{"compound": "monoclinic zirconium oxide", "system": "pair made of an yttrium-on-zirconium substitution and a niobium-on-zirconium substitution, spin-1/2 center with charge -1 and roughly C1 symmetry", "method": "PBEsol on HSE06 geometries", "net spin magnetization summed over all Nb sites [electrons]": 0.64, "net spin magnetization summed over all O sites [electrons]": 0.23, "net spin magnetization summed over all Y sites [electrons]": 0.00, "net spin magnetization summed over all Zr sites [electrons]": 0.13}